[HISS] interstitial H atom in the vicinity of the a-Al2O3/a-InGaZn4O7 interface, 3.9 Å from interface 2 in a-InGaZn4O7, bonded to 1 O for q = +1 and to 1 In + 1 Zn for q = -1 (remark: one site in one model; one charge is only metastable; the glass itself may hold the carrier; includes a wider rearrangement of the stack; its depth differs with its charge; the same calculation in HSE06 missed its lab check): (+1/-1) charge transition level above the a-InGaZn4O7 VBM = 3.48 eV
[DFT (r2SCAN)] O vacancy with added H near the amorphous HfO2/amorphous InGaZn4O7 interface, d_int = 2.7 Å (in a-InGaZn4O7, from interface #1) (remark: one site in one model; one charge is only metastable; the glass itself may hold the carrier; the passivant doesn't stay bonded at the defect; includes a wider rearrangement of the stack; the same calculation in HSE06 missed its lab check): (+3/+1) charge transition level above the a-InGaZn4O7 VBM = 1.78 eV